compound	space group	system	theory	remark	change in net magnetic moment per vacancy [μ_B]
tetragonal Hg9Cd9Zn2Te4S16	P-4, No. 81	neutral Cd vacancy	r2SCAN+rVV10	-	0.00
orthorhombic CsVO3	Pbcm, No. 57	neutral vanadium vacancy	r2SCAN	-	1
monoclinic PrCuS2	P21/c, No. 14	neutral S vacancy	r2SCAN	4f moments left out	0.00
orthorhombic Sc2Mo3O12	-	neutral O vacancy	r2SCAN	-	0.00